{"compound": "PbO (lead oxide)", "system": "freestanding sheet", "method": "HSE06", "ionization energy [eV]": 5.14}
{"compound": "GeSb2S4", "system": "sheet, -2.4% uniaxial strain in its plane, at right angles to a shortest lattice vector", "method": "LDA", "remark": "doubtful", "ionization energy [eV]": 5.25}
{"compound": "GaTe (gallium telluride)", "system": "freestanding sheet, uniaxial Δa/a_0 = +1.5% at fixed transverse dimensions, with a the shortest lattice vector", "method": "PBEsol", "ionization energy [eV]": 5.33}
{"compound": "LiAlCl₄ (lithium aluminum chloride)", "system": "freestanding sheet, in the LiGaCl₄ lattice", "method": "PBE", "ionization energy [eV]": 7.76}
{"compound": "InI (indium iodide)", "system": "freestanding sheet", "method": "revPBE", "ionization energy [eV]": 4.98}
{"compound": "InSbSeTe₂", "system": "freestanding sheet, strained -1% along both in-plane axes", "method": "LDA", "remark": "doubtful: the k-points may have missed a band edge, or a crossing of bands", "ionization energy [eV]": 5.56}
{"compound": "PtS2", "system": "sheet, +4% biaxial strain in its plane", "method": "r2SCAN", "ionization energy [eV]": 6.56}
{"compound": "CrBr₃ (chromium bromide)", "system": "freestanding sheet", "method": "HSEsol", "ionization energy [eV]": 7.68}
{"compound": "SbI₃", "system": "freestanding sheet, strained -1.6% along both in-plane axes", "method": "HSE06@PBE", "ionization energy [eV]": 6.47}
{"compound": "ZrTe2O8", "system": "sheet, on the lattice of ZrMo2O8", "method": "PBEsol", "ionization energy [eV]": 9.00}
{"compound": "SnPt₃S₂Se₆", "system": "freestanding sheet, uniaxial Δa/a_0 = +1.6% at fixed transverse dimensions, with a the shortest lattice vector", "method": "PBE", "ionization energy [eV]": 5.56}
{"compound": "YInSe₂Cl₂", "system": "freestanding sheet", "method": "PBEsol", "remark": "doubtful", "ionization energy [eV]": 6.63}